We ran B3LYP+D3(BJ) on a neutral O vacancy (next to 6 Mg) in Mg2ZnO3 (space group P-3m1) (24-atom cell) and found that its calculated largest gap near EF is 2.544 eV and its calculated HOMO-LUMO energy gap ΔEHL is 2.544 eV.

We ran HSE06 on rhombohedral Cd₉TeSe₈ (space group R3m, No. 160) (far configuration) and found that its calculated largest gap near EF is 1.571 eV and its calculated HOMO-LUMO energy gap ΔEHL is 1.571 eV.